Computed values

- Si diffusion along the Σ5 (001) twist grain boundary in fcc Al: GGA-PBEsol (remark: the same calculation in r2SCAN missed its lab check) segregation energy, E_seg, with respect to the most stable bulk site in Al (negative for attraction) -0.20 eV